DFT results

| Formula | Space group | Case | Theory | Remark | Result |
|---|---|---|---|---|---|
| ZnYPO | R3̄m | - | r2SCAN+rVV10 | - | ΔHf -2.11 eV atom⁻¹ |
| ordered CdSnSb₀.₅P₁.₅ | C2 | - | HSE06 | - | calculated energy band gap 0.80 eV |
| ordered Mg₀.₂₅Hg₀.₂₅Cd₀.₅Se | I4̄2m | - | r²SCAN | - | average volume per atom 28.3 Å3/atom |
| Mg₃Te₂Se | Cmc2₁ | temperature: 600, bands: hse06, carriers: holes, doping: 19 | AMSET without the carriers' screening of phonons (r2SCAN's bands fitted to HSE06's, with spin-orbit coupling) | - | AMSET thermopower at 600 K for 10¹⁹ cm⁻³ hole doping 471 uV/K; (S²σ)_max for hole doping (AMSET, T = 600 K) 5.1 μW/(cm K²); p-type PF_max (AMSET, best axis, 600 K) 8.4 μW/(cm K²); p-type power factor anisotropy at 600 K (AMSET, best-axis peak over worst-axis value at the same doping) 3.2; p-type zT_max at 600 K for an assumed κ_lat 0.26 |
| CdSnTeO6 | P312 | - | HSEsol | - | electronic contribution to the dielectric constant 3.63; minimum optical phonon frequency at q = 0 115 cm⁻¹; highest optical phonon frequency for q → 0 including the nonanalytic term 741 cm⁻¹ |
| Pt₂Ge₃ | Pnma | - | r²SCAN | - | majority-minus-minority spin polarisation of the current 0.00 %; lowest plasma frequency ωp along any direction 2.04 eV; ωp (maximum over directions) 4.89 eV; product of bulk resistivity and electron mean free path 24.0 10⁻¹⁶ Ω m²; resistivity times electron mean free path along the axis where the product is smallest 14.8 10⁻¹⁶ Ω m²; (ρλ)_max (worst axis) 69.6 10⁻¹⁶ Ω m² |
| Ni₃Fe₂ | C2/m | - | r²SCAN | - | Ep,mid/Ep,max of the three principal plasma energies 1; α_sol (flat surface) 33 %; light transmittance τv of a layer of thickness 10 nm under daylight illumination 17 %; plasmonic figure of merit −ε′/ε″ at 633 nm 0.19; 633 nm reflectivity 64 %; polarised reflectance contrast ΔR at 633 nm 3 points |
| KTeF5 | Pbcm | - | HSE06 | - | calculated Eg^dir 7.02 eV; bandgap calculated with spin–orbit coupling (SOC) 6.79 eV |
| Co4InO8 | F-43m | - | r2SCAN+U | the magnetic order is undecided | maximum local moment m_max 1.25 μB; magnetization 0.09 T; energy of the lowest non-ferromagnetic order relative to the ferromagnetic state 0.0 meV per magnetic atom |
| Sr₄OF₆ | P4₂/nmc | - | r²SCAN | - | κ_lat along the a axis at 300 K from the phonon Boltzmann equation in r2SCAN 5.30 W m⁻¹ K⁻¹; r2SCAN lattice thermal conductivity κL in the b direction at 300 K from the phonon Boltzmann equation 5.30 W m⁻¹ K⁻¹; lattice thermal conductivity along [001] at 300 K obtained by solving the BTE with r2SCAN force constants 4.93 W m⁻¹ K⁻¹; MFP below which phonons contribute 50% of κ_lat at 300 K (r²SCAN, BTE) 34.6 nm; directionally averaged lattice thermal conductivity κl at 300 K for a monoisotopic composition (Peierls–Boltzmann equation, r2SCAN) 5.20 W m⁻¹ K⁻¹; four-phonon contribution to the total scattering rate of heat-carrying phonons at 300 K (BTE, r2SCAN) 6.0 % |
| Bi2Sb2S3 | R-3m | (10-11) surface | r2SCAN+rVV10 | perhaps lowered by a distortion | surface energy per unit area 0.47 J m⁻² |
| ZrSe₅ | Cmcm | - | rev-vdW-DF2 | - | net magnetization 0.00 Bohr magnetons per atom |